According to r2SCAN, In2B2AsP3 [Pm] (remark: without LO-TO splitting) has a highest optical phonon frequency at Γ of 693 cm^-1.
At the r2SCAN level, the Zr-Cu-Pb compound ZrCu2Pb2 [I4/mmm] (lattice fixed to that of ZrCu2Ge2) (remark: without LO-TO splitting) shows a highest optical phonon frequency at Γ of 304 cm^-1.
At the GW (G0W0@r²SCAN) level, Ga3CuAs2Te2 [P-4m2] (under biaxial strain of +0.5% in the (110) plane) shows a theoretical band gap of 0.66 eV.
According to PBEsol, the Y-Cu-Zn compound Y2Cu3Zn [R-3m] has a cell volume per atom of 16.8 A^3/atom.
At the r2SCAN level, Gd4O4SeS [C2/m] shows a hole effective mass (harmonic mean over directions) of 0.761 m_e, an arithmetic mean of the Voigt and Reuss shear moduli of 63.89 GPa, a VRH-averaged elastic modulus E of 162.2 GPa, a highest Γ-point phonon frequency of the simulation cell of 501.6 cm^-1, a maximum local spin moment of 6.924 μ_B and a mixing energy relative to Gd2O2S and Gd2O2Se in the P-3m1 structure of 5.082 meV per atom.
According to r2SCAN, the Ti-Cr-Ni-Al compound TiCrNiAl [F-43m] (uniaxial [001] strain of +1.2%) (remark: doubtful: the gap is so narrow that the bands may be crossed or inverted) has a theoretical band gap of 0.07 eV.
According to r²SCAN-L, MgCd2SeTe2 [Cm] has an effective mass of electrons of 0.14 m_e.
According to HSE06, NiAs-type CuSn [P63/mmc] (under biaxial strain of -1% in the (0001) plane) has a frequency of the lowest Γ-point optical mode (negative values denote imaginary frequencies) of 103.6 cm^-1.
At the PBEsol level, platinum monosulfide (PtS) [P42/m] (under biaxial strain of +0.75% in the (001) plane) shows a theoretical band gap of 0.29 eV. Experiment gives unstrained PtS (P42/mmc) an optical gap of 0.8 eV (298 K).
According to MACE-MPA-0 (machine-learned potential), the Y-Zr-Ni compound YZr2Ni2 [I4/mmm] (remark: doubtful: it relaxed to a cell whose proportions differ from the given one's by over 8%) has a cell volume per atom of 20.3 A^3/atom.
At the PET-OMat-S (machine-learned potential) level, Mg2CdZn3Te6 [P3m1] (+0.8% biaxial strain in the (0001) plane) shows a cell volume per atom of 32.6 A^3/atom.
At the optPBE-vdW level, In4PAs3 [Pm] shows an enthalpy of formation of -0.21 eV atom⁻¹.